A surface Hf atom (bonded to 6 O, and to Ru of the adsorbate; 1.9 Å below the adsorbate-free surface's top heavy atom) beside the adsorbed product of the step O-H* + Ru(EtCp)2 → O-Ru(EtCp)* + EtCpH on (-111)-oriented monoclinic HfO2 after surface hydroxylation (2.3 × 10¹⁴ terminal and 2.3 × 10¹⁴ bridging OH groups/cm²) (θ = 0.76 nm⁻²) was studied in r2SCAN on r2SCAN+rVV10 geometries (remark: the product may have lower forms), where its Bader charge of Hf (ground state) equals 2.55 e and its Bader charge of Hf (with the core hole, counting its charge) equals 2.63 e.